First-principles data

## InGaAl2P4 (space group Cm), -3% biaxial strain in the (001) plane
HSE06 results
theoretical min. direct gap: 2.382 eV

## CdMgS$_3$Zn (space group Cm)
r²SCAN results
volume: 22.4 Å3/atom